Computed values

| Formula | System | Functional | Remark | Result |
|---|---|---|---|---|
| amorphous In-Ga-Zn oxide (In:Ga:Zn = 2:1:1) | O atom (bonded to 2 In and 1 Ga; 2.44 Å from the defect) at an O vacancy holding two H (charge +2; as one H on metal and a hydroxyl; the missing O was bonded to 4 In; nearest metals In at 2.0 Å, In at 2.3 Å, In at 2.4 Å, In at 2.7 Å and In at 3.6 Å) | r2SCAN | such values missed their lab check; a learned potential made the glass | ¹⁷O quadrupole coupling constant (C_Q) 4.25 MHz; η (EFG) 0.26 |
| amorphous indium gallium zinc oxide with an atomic ratio of In:Ga:Zn = 1:2:1 | O atom (bonded to 1 In, 2 Ga and 1 Zn at 1.85 to 2.24 Å) (the higher in coupling of 2 such), defect-free, melt-quenched sample 1 | LAK on r2SCAN geometries | such values missed their lab check; a learned potential made the glass; the sign means little, as η is near 1 | ¹⁷O quadrupole coupling constant (C_Q) 2.73 MHz |
| amorphous indium gallium zinc oxide with an atomic ratio of In:Ga:Zn = 3:1:1 | O atom (bonded to 4 In; 3.34 Å from the defect) at an O vacancy (charge 0; the missing O was bonded to 4 In; nearest metals In at 1.9 Å, In at 2.0 Å, In at 2.6 Å, In at 2.6 Å and In at 3.6 Å) | HSE06 on r2SCAN geometries | such values missed their lab check; a learned potential made the glass | ¹⁷O quadrupole coupling constant (C_Q) 2.86 MHz |
| amorphous In-Ga-Zn oxide (In:Ga:Zn = 10:1:1) | O atom (bonded to 3 In; 2.73 Å from the defect) at interstitial H (charge -1; as H on metal; nearest metals In at 1.9 Å, In at 2.0 Å, Ga at 2.8 Å, Ga at 3.0 Å and In at 3.1 Å) | LAK on r2SCAN geometries | such values missed their lab check; a learned potential made the glass; usually not the lowest form at this charge | ¹⁷O quadrupole coupling constant (C_Q) 4.34 MHz |
| amorphous InGaZnO<sub>4</sub> generated with a cooling rate of 270 K/ps | O atom (bonded to 1 In, 1 Ga and 1 Zn at 1.88 to 2.07 Å), defect-free, melt-quenched sample 2 | r2SCAN with semicore states | such values missed their lab check; a learned potential made the glass | ¹⁷O quadrupole coupling constant (C_Q) 4.28 MHz |
| a-InZnO (In:Zn = 5:1) | O atom (bonded to 3 In and 1 Zn; 2.61 Å from the defect) at an O vacancy holding two H (charge 0; as two H on metals; the missing O was bonded to 4 In and 1 Zn; nearest metals Zn at 1.7 Å, In at 2.4 Å, In at 2.6 Å, In at 2.7 Å and In at 2.7 Å) | r2SCAN | such values missed their lab check; a learned potential made the glass | ¹⁷O quadrupole coupling constant (C_Q) -2.58 MHz; η (EFG) 0.89 |
| amorphous indium gallium zinc oxide with an atomic ratio of In:Ga:Zn = 2:1:2 | O atom (bonded to 3 In; 2.96 Å from the defect) at an O vacancy holding two H (charge +2; as one H on metal and a hydroxyl; the missing O was bonded to 3 In and 1 Ga; nearest metals Ga at 1.8 Å, In at 2.3 Å, In at 2.5 Å, In at 2.5 Å and Ga at 3.6 Å) | HSE06 on r2SCAN geometries | such values missed their lab check; a learned potential made the glass | ¹⁷O quadrupole coupling constant (C_Q) 5.81 MHz |
| amorphous In-Ga-Zn oxide (In:Ga:Zn = 3:1:2) | O atom (bonded to 2 In and 1 Ga at 1.85 to 2.12 Å), defect-free, quenched sample 1 | r2SCAN with semicore states | such values missed their lab check; a learned potential made the glass | ¹⁷O quadrupole coupling constant (C_Q) 5.05 MHz |